DFT results

## Ge(001)-(2×1):H, reaction SnCl2(g) + H* → SnHCl2* (insertion in a surface bond) at a surface Sn atom next to Ge, 2.56 nm² surface cell
r2SCAN+rVV10 results
formed Sn-Sn bond length in the final state (FS): 2.79 Å
Sn–H distance for the bond formed in the reaction, in the product: 1.72 Å